Simulation summary

rhombohedral ScZnInO4 [R3m, #160] by LDA → electron effective mass 0.26 electron masses
anatase TiO2 [I4_1/amd, #141] by rev-vdW-DF2 → electron effective mass 0.57 electron masses; vs experiment: electron mass = 1 m_e (anatase, single crystal)